Computed values

formula  space group  case  functional  energy difference ΔE with respect to the unstrained lattice [meV/atom]  average in-plane normal stress (+ tensile, − compressive) [GPa]
cubic Li3NbS4  P-43m  biaxial ε∥ = +2.25%, (001) plane  DFT (PBEsol)  2.189  0.675